DFT results

With HSE06-D3(BJ)//r2SCAN+rVV10, we obtain for the etch step (*Ge)3GeCl + H2O(g) + H2O(g) → (*Ge)3Ge(OH) + HCl(g) + H2O(g) (H2O replacing Cl, with a second H2O as the proton's relay) on Ge(111) with a monolayer of Cl (one on each outermost Ge atom) (lateral cell size: 1.25 nm²) (remark: r2SCAN+rVV10 missed its lab check on barriers; a lower path may exist) an activation barrier (from the adsorbed state) of 0.92 eV, a transition-state energy (relative to the separated reactants) of 0.48 eV, a reverse barrier (from the adsorbed products) of 0.53 eV and an overall barrier (largest rise from any state to a later one, desorption included) of 1.06 eV. With HSE06-D3(BJ)//r2SCAN+rVV10, we obtain for the etch step (*O)Si(CH3)3 + HCl(g) → *OH + SiCl(CH3)3(g) (HCl breaking the last Si-O back bond) on α-cristobalite SiO$_2$(101) at a single-silanol coverage of 4.9 groups/nm² (lateral cell size: 1.63 nm²) (remark: r2SCAN+rVV10 missed its lab check on barriers) an activation barrier (from the adsorbed state) of 1.18 eV, a transition-state energy (relative to the separated reactants) of 0.92 eV, a reverse barrier (from the adsorbed products) of 1.19 eV and an overall barrier (largest rise from any state to a later one, desorption included) of 1.18 eV. Calculations on the reaction Ru(acac)2(CO)2 → Ru(acac)(CO)2* + acac* (Ru(acac)2(CO)2 = bis(acetylacetonato)dicarbonylruthenium) on pristine Ru(0001) (1.57 nm² periodic slab model) with rev-vdW-DF2//r2SCAN+rVV10 (remark: r2SCAN+rVV10 missed its lab check on barriers; a higher saddle may lie on the way; crowded by its periodic images; the adsorbed molecule has a nearly broken bond) yield an activation barrier (from the adsorbed state) of 0.78 eV. With r2SCAN+rVV10, we obtain for the reaction Cl* + H* → HCl(g) (recombinative desorption) at two neighbouring rebonded atoms at a step's foot (Si-Cl and Ge-H) on otherwise clean Si(001)-(2×1) with rebonded SB step edges (4.73 nm² simulation cell) (remark: this method missed its lab check on barriers; a structure isn't fully relaxed; no saddle was found; the steps were kept buckled, though a level form with spins is lower in some methods) an activation barrier of 2.62 eV.